Simulation summary

crystal  case  theory  remark  quadrupole coupling C_Q of ¹⁷O [MHz]
amorphous phase of InGaZnO₄ (3 K/ps quench)  O atom (bonded to 1 In, 1 Ga and 1 Zn; 3.85 Å from the defect) at interstitial H (charge -1; as a hydroxyl; nearest metals Ga at 2.4 Å, Zn at 2.5 Å, Zn at 2.9 Å, Zn at 2.9 Å and Ga at 3.1 Å)  HSE06 on r2SCAN geometries  such values missed their lab check; a learned potential made the glass; metals trap two of the electrons, and in HSE06 such forms are almost never as stable as charge +1; the sign means little, as η is near 1  4.08